DFT results

transition-state theory on r²SCAN+rVV10 (no better than guessing on published processes) predicts that the initial uptake of bis(ethylcyclopentadienyl)ruthenium after the inhibitor 3-hexyne (100 Pa; a full layer wherever it stays) on clean Ru(0001) surface versus an a-Ta2O5 surface with 4.7 OH groups per nm² (precursor gas at 10 Pa) (remark: this method missed its lab check on sticking probabilities; first steps on ideal surfaces, not a film's selectivity; one patch of a glass that a learned potential made; the limits are for a further step that takes 1 s or no time; the slab has a lower form; this approach missed its lab check on selectivity; uptake on Ru(0001) is rough) has a lower bound on the base-10 logarithm of the uptake rate on Ru(0001) relative to Ta2O5 at 150 °C of -16.7 and an orders of magnitude by which uptake on Ru(0001) is faster than on Ta2O5 at 150 °C, upper limit of -6.4.
ωB97M-V/SMD//B3LYP-D4 with no outer waters gives [MoCl2(OH)4]²⁻ in aqueous solution (octahedral structure, 2S + 1 = 3) a HOMO energy of -8.099 eV, an E_LUMO (possibly a diffuse state) of 0.529 eV, a continuum solvation free energy ΔG_solv of -828.1 kJ mol⁻¹ and a dipole moment (origin at the center of mass) of 0.01 D.
r²SCAN+rVV10 gives initially bare Cu(110), after adsorbing 2.8 H per nm² (0.72 nm² cell) a broken backbonds per supercell of 0.0.
scalar-relativistic CCSD(T) gives a free pair of neutral sodium and arsenic atoms (for the lowest-energy unrestricted determinant found) (remark: unlike r2SCAN's) a net number of unpaired electrons at 1.6 Å of 0.00.